Formula  Space group  System  Method  Surface energy σ [J m-2]
(7 1 -1) monoclinic Al4TiO8 surface  C2/m, No. 12  terminated by AlO2 (out of Al4TiO8) over Al3TiO6 (out of Al4TiO8) and Al4TiO8  r²SCAN  1.86
CdBeS2  I-42d  (110) surface, ending in S over CdBe  r²SCAN  0.54
(1 1 0) tetragonal dirubidium manganese tetrachloride surface  I4/mmm, No. 139  terminated by half a plane of Cl over Rb2MnCl2  r2SCAN+U+rVV10  0.31
(11-20) trigonal Fe7Al2 surface  P-3m1, No. 164  terminated by Fe7Al2 over Fe7Al2  r²SCAN  2.27
(1 0 0) orthorhombic Hg2GeO4 surface  Fddd, No. 70  terminated by 2 O over Hg2Ge  r²SCAN  0.69
ErCu4Au  F-43m  (110) surface, ending in half a plane of Cu over ErCu2Au  r²SCAN  1.69
(1 1 1) cubic CmPt2 surface  Fd-3m, No. 227  terminated by half a plane of Pt over Cm  r²SCAN  1.64
Ba2InSbO6  Fm-3m  (110) surface, ending in 2 O over Ba2InSbO2  r²SCAN  1.49
(1 0 0) tetragonal HfAg surface  P4/nmm, No. 129  terminated by half a plane of HfAg over HfAg  r²SCAN  2.01
(0 0 1) triclinic Ba3Te4O11 surface  P-1, No. 2  terminated by O (out of BaO3) over Te, BaO2 (out of BaO3) and O  r²SCAN  0.45
(10-10) hexagonal LaNiIn surface  P-62m, No. 189  terminated by La over Ni  r²SCAN  1.15
(0 1 0) orthorhombic Y3Co3Al surface  Cmcm, No. 63  terminated by 2 Y over Co  r²SCAN  1.19
(1 1 0) γ′-Pt3Al surface  -  terminated by half a plane of Pt over PtAl  r²SCAN  1.98
(0 0 1) tetragonal ZrTiAs surface  I4/mmm, No. 139  terminated by Zr over As  r²SCAN  1.89
SnGeO3  P21/c  (210) surface, ending in 2 O over Sn2Ge2  r2SCAN+rVV10  0.24
(21-30) hexagonal barium platinate surface  P63mc, No. 186  terminated by O over O, Ba and O  r²SCAN  0.72
(0001) trigonal CsTa3O6(SeO3)2 surface  P-3m1, No. 164  terminated by half a plane of Cs over 3 O  r²SCAN  0.23
(1 1 0) antiperovskite Sc3InC surface  Pm-3m, No. 221  terminated by half a plane of Sc over ScInC  r²SCAN  1.88
MgAu2F8  C2/m  (110) surface, ending in F over AuF  r2SCAN+rVV10  0.49
Sc5HfN4  C2/m  (001) surface, ending in half a plane of Sc over Sc and N  r²SCAN  1.80
(1 1 0) orthorhombic CaMgSnO4 surface  Imma, No. 74  terminated by half a plane of Ca over 2 O  r²SCAN  1.11
(0 1 0) monoclinic Ca3Pd2P4 surface  C2/m, No. 12  terminated by Ca3Pd2P4 over Ca3Pd2P4  r²SCAN  1.01
(1 0 0) monoclinic Cu2HgSnTe2Se2 surface  C2, No. 5  terminated by half a plane of Cu over TeSe  r2SCAN+rVV10  0.40
(1 1 0) cubic FeBe5 surface  F-43m, No. 216  terminated by half a plane of Be over FeBe3  r²SCAN  2.30